Calculated properties

Σ27(552) GB in Mo; r²SCAN (VASP, on a learned potential's structure, coarse mesh); grain-boundary energy γ_GB 2.287 J m-2
Σ = 11 (332) boundary in copper; HSE06 (our DFT code, on a learned potential's structure, mesh ang: 24); grain-boundary energy γ_GB 0.71 J m-2